- Au₃Cu₅ (Cmmm), external pressure of 12 GPa: EAM (force field) volume 12.7 Å³ per atom
- In₂H₂IBr₃ (P3m1): optB88-vdW volume 23.2 Å³ per atom